Computed values

| Compound | System | Functional | Remark | Result |
|---|---|---|---|---|
| bare TiN(100) | MoO2Cl2 adsorbed on a full inhibitor layer of 1,2-ethanedithiol (bound by ethanedithiol → C2H5S2* + ½ H2; 3.4 per nm²), less one molecule per cell,, 1.78 nm² cell | r2SCAN+rVV10 | not checked against measurements; the reference layer relaxed to a lower form | molecular ΔE_ads (negative for binding) -3.37 eV |
| Si0.5Ge0.5(100) with Si-OH and Ge-H on every dimer, zigzagging between the two sides of the row | reaction Ru(EtCp)2 → Ru(EtCp)* + EtCp* (with further changes of bonds, opening one of the surface's Si-Ge bonds; Ru(EtCp)2 = bis(ethylcyclopentadienyl)ruthenium), at a gas pressure of 10 Pa, in a 1.22 nm² simulation cell | transition-state theory on r2SCAN+rVV10 | this method missed its lab check on sticking probabilities; a higher saddle may lie on the way; crowded by its periodic images; one random arrangement of the alloy; other bonds change too; the product can fall back, so it assumes a further step that takes 1 s; with estimated vibrations | log10 of the net rate per site in s⁻¹ at 150 °C, ignoring competing reactions -31.2; log10 of the net rate per site in s⁻¹ at 250 °C, ignoring competing reactions -25.4; log10 of the net rate per site in s⁻¹ at 350 °C, ignoring competing reactions -22.3; log10 of the net rate per site in s⁻¹ at 450 °C, ignoring competing reactions -21.0 |